Q: What does transition-state theory on HSE06-D3(BJ)//r²SCAN+rVV10 with a ωB97M-V cluster correction give for the reaction SiH3Cl(g) → SiH3* + Cl* (dissociative adsorption) at the two atoms of one dimer (bare Si and bare Si) on otherwise chlorine-terminated Si(001)-2×1 surface (simulation cell of area 2.36 nm²) (remark: r2SCAN+rVV10 missed its lab check on barriers)?
A: The log10 of the rate constant of crossing the barrier in s⁻¹ (from the adsorbed state, 1000 °C) is 10.9.